DFT results

Ruthenium-99 Mössbauer spectra of tetragonal Ru$_{4}$Mg$_{17}$Y$_{2}$ (I-42m, tetragonal) was studied in DFT-r2SCAN, where its isomer shift against Ru metal (Ru) equals -0.26 mm/s, its quadrupole coupling (Ru) equals 0.90 mm/s, its field gradient Vzz (Ru) equals 11.7 ×10²¹ V/m² and its field gradient's asymmetry (Ru) equals 0.12.

Within DFT-r2SCAN, ruthenium-99 Mössbauer spectra of cubic GaRuCrV (F-43m, cubic) is found to have an isomer shift against Ru metal (Ru) of -0.24 mm/s and a quadrupole coupling (Ru) of 0.00 mm/s.

Ruthenium-99 Mössbauer spectra of hexagonal RuTi$_{6}$Si$_{2}$ (P-62m, hexagonal) was studied in DFT-r2SCAN, where its isomer shift against Ru metal (Ru) equals 0.31 mm/s, its quadrupole coupling (Ru) equals 0.95 mm/s, its field gradient Vzz (Ru) equals 12.3 ×10²¹ V/m² and its field gradient's asymmetry (Ru) equals 0.04.

Ruthenium-99 Mössbauer spectra of tetragonal RuNi$_{2}$Ti (P4/mmm, tetragonal) was studied in DFT-r2SCAN, where its isomer shift against Ru metal (Ru) equals 0.02 mm/s, its quadrupole coupling (Ru) equals -0.47 mm/s, its field gradient Vzz (Ru) equals -6.02 ×10²¹ V/m² and its field gradient's asymmetry (Ru) equals 0.00.

Ruthenium-99 Mössbauer spectra of tetragonal Ga$_{4}$Ir$_{3}$RuLa$_{2}$ (P-4m2, tetragonal) was studied in DFT-r2SCAN, where its isomer shift against Ru metal (Ru) equals -0.39 mm/s, its quadrupole coupling (Ru) equals 0.96 mm/s, its field gradient Vzz (Ru) equals 12.4 ×10²¹ V/m² and its field gradient's asymmetry (Ru) equals 0.00.

The 99Ru Mössbauer spectrum of PrRu4P12 (Im-3) was studied in DFT-r2SCAN, where its isomer shift against Ru metal (Ru) equals -0.21 mm/s, its quadrupole coupling (Ru) equals 0.59 mm/s, its field gradient Vzz (Ru) equals 7.58 ×10²¹ V/m² and its field gradient's asymmetry (Ru) equals 0.00.

Within DFT-r2SCAN, ruthenium-99 Mössbauer spectra of tetragonal RuLiK$_{2}$F$_{6}$ (I4/mmm, tetragonal) is found to have an isomer shift against Ru metal (Ru) of -0.75 mm/s, a quadrupole coupling (Ru) of -1.83 mm/s, a field gradient Vzz (Ru) of -23.6 ×10²¹ V/m² and a field gradient's asymmetry (Ru) of 0.00.

Ruthenium-99 Mössbauer spectra of tetragonal RuMgLa$_{2}$Ca (P4/mmm, tetragonal) was studied in DFT-r2SCAN, where its isomer shift against Ru metal (Ru) equals -0.04 mm/s, its quadrupole coupling (Ru) equals -1.32 mm/s, its field gradient Vzz (Ru) equals -17.1 ×10²¹ V/m² and its field gradient's asymmetry (Ru) equals 0.00.

Ruthenium-99 Mössbauer spectra of tetragonal RuCu$_{2}$Pb$_{2}$Sr$_{2}$O$_{8}$Cl (P4/mmm, tetragonal) was studied in DFT-r2SCAN, where its isomer shift against Ru metal (Ru) equals 0.00 mm/s, its quadrupole coupling (Ru) equals -1.19 mm/s, its field gradient Vzz (Ru) equals -15.3 ×10²¹ V/m² and its field gradient's asymmetry (Ru) equals 0.00.

Within DFT-r2SCAN, ruthenium-99 Mössbauer spectra of tetragonal ZnRu$_{4}$Nb$_{3}$ (I4/mmm, tetragonal) is found to have an isomer shift against Ru metal (Ru) of -0.12 mm/s, a quadrupole coupling (Ru) of 0.12 mm/s, a field gradient Vzz (Ru) of 1.56 ×10²¹ V/m² and a field gradient's asymmetry (Ru) of 0.25.

Within DFT-r2SCAN, ruthenium-99 Mössbauer spectra of tetragonal RuMnSi$_{2}$ (P4/mmm, tetragonal) is found to have an isomer shift against Ru metal (Ru) of -0.40 mm/s, a quadrupole coupling (Ru) of 0.04 mm/s, a field gradient Vzz (Ru) of 0.54 ×10²¹ V/m² and a field gradient's asymmetry (Ru) of 0.00.

Ruthenium-99 Mössbauer spectra of tetragonal Ru$_{4}$LuB$_{4}$ (I4$_{1}$/acd, tetragonal) was studied in DFT-r2SCAN, where its isomer shift against Ru metal (Ru) equals -0.21 mm/s, its quadrupole coupling (Ru) equals -0.44 mm/s, its field gradient Vzz (Ru) equals -5.67 ×10²¹ V/m² and its field gradient's asymmetry (Ru) equals 0.88.